Computed values

CeH2Cl6 (C2/c) was studied in r²SCAN+rVV10, where its hole mass (along b) equals 5.9 m_e, its hole mass (at 4° from the normal to the bc plane) equals 10 m_e and its hole mass (at 4° from c) equals 11 m_e. CsHgAl2I8 (P-3) was studied in r²SCAN+rVV10, where its hole mass (in the ab plane) equals 2.5 m_e and its hole mass (along c) equals 7.4 m_e.